Simulation summary

We ran Boltzmann equation in r2SCAN+rVV10 on ordered Hg0.25Cd0.75Se (No. 115) and found that its coherence fraction κ_C/(κ_P + κ_C) at 300 K from r2SCAN BTE calculations is 11.98 %, its κ_L anisotropy (max/min) at 300 K from the r²SCAN phonon BTE is 1.58, its κ_lat along the lowest-conductivity axis (T = 300 K, BTE, r²SCAN) is 0.62 W m-1 K-1, its mean phonon Γ/ω (r2SCAN+vdW, 300 K) is 5.0 % and its r2SCAN BTE lattice thermal conductivity at 300 K, averaged over x, y and z is 0.85 W m-1 K-1.
We ran r2SCAN+rVV10 on GePtSe (No. 198) and found that its bulk modulus is 141 GPa.
When Fe7Ge3S13 (No. 9) is calculated with r2SCAN, the mean atomic volume is 22.4 Å³/atom.
When Fe3KNbO12Ti3 (No. 146) is calculated with r2SCAN+U, the bulk modulus is 190 GPa.
When Ag2CdGeSeTe3 (No. 8) is calculated with r2SCAN+rVV10, the shear modulus μ is 13 GPa and the Young modulus is 36 GPa.
We ran r2SCAN on GaGe2Mg6 (21-31) (No. 189) and found that its surface energy is 0.80 J m-2.
When half-Heusler GeNiZr is calculated with HSE06, the calculated band-gap energy is 0.82 eV.
When NiO5Pd4 (No. 40) is calculated with r2SCAN+U, the ρ is 7.70 g/cm3.
We ran r2SCAN+rVV10 on As2CaGe (No. 122) and found that its ρ is 4.34 g/cm3, its E_compound − E_competing phases is 119 meV/atom and its atomisation energy per atom is 3.70 eV atom⁻¹.
We ran r2SCAN on Al3BC (No. 62) and found that its formation energy from the elements is -0.20 eV atom⁻¹.
When InPt2Se3 (No. 164) is calculated with r2SCAN+rVV10, the ρ is 9.73 g/cm3, the E_compound − E_competing phases is 8 meV/atom, the atomisation energy per atom is 4.34 eV atom⁻¹ and the density of states at the Fermi level is 0.26 per eV per atom.
When MoO6Pb3 (No. 62) is calculated with HSE06, the calculated band-gap energy is 3.76 eV.
When AgGaGeSe4 (101) (No. 82) is calculated with r2SCAN+rVV10, the surface energy is 0.54 J m-2.
When ScCuGa4 (I4/mmm) is calculated with PBEsol, the ρ is 6.94 g/cm3, the E_compound − E_competing phases is 21 meV/atom and the density of states at the Fermi level is 0.30 per eV per atom.
We ran Boltzmann equation in r2SCAN+U on Ni(NO3)2 (Pa-3) (temperature: 300) and found that its average frequency-normalised phonon broadening at 300 K from r2SCAN+U Boltzmann transport calculations is 3.80 % and its κ_C/(κ_P + κ_C) at T = 300 K (r2SCAN+U phonon BTE) is 23.00 %.
When Ir2Si (No. 225) is calculated with r2SCAN, from the Fermi surface, the mean plasma energy ħω_p is 9.12 eV.
When Ca3Ge2Li2Se2Te4 (No. 166) is calculated with r2SCAN, of the electrons alone, at long wavelengths, the birefringence Δn is 0.488 and the optical index n is 3.046.
When IrKO6SrW (No. 216) is calculated with PBEsol, the electronic contribution to the dielectric constant is 8.99, the minimum optical phonon frequency at q = 0 is 36 cm⁻¹, the highest zone-centre vibrational frequency including the LO shift is 862 cm⁻¹, the maximum principal value of the tungsten Born effective charge tensor is 10.97 e and the refractive index for light polarised along the slowest principal axis is 3.00.
We ran r2SCAN with independent particles and HSE06's gap, at long wavelengths on F10Si3 (No. 6) (gap: HSE06, wavelength: 589, thickness: 500) and found that its independent-particle refractive index in the long-wavelength limit is 1.33 and its static birefringence Δn (IPA) is 0.116.
When BeK2Si4 (No. 216) is calculated with r2SCAN, the magnetic moment is 0.00 Bohr magnetons per atom.
We ran r2SCAN on LiBe2NbO4 (P63/mmc) and found that its calculated minimum vertical gap between the valence and conduction bands is 2.64 eV.
When C2ScW (No. 166) is calculated with r2SCAN, the ρ is 9.46 g/cm3, the E_compound − E_competing phases is -18 meV/atom, the atomisation energy per atom is 7.28 eV atom⁻¹ and the density of states at the Fermi level is 0.40 per eV per atom.
When Ir2PtSe5Te (No. 62) is calculated with HSE06, the calculated band-gap energy is 0.48 eV.
When Ac4CIIrSe (No. 6) is calculated with r2SCAN, the bulk modulus is 41 GPa.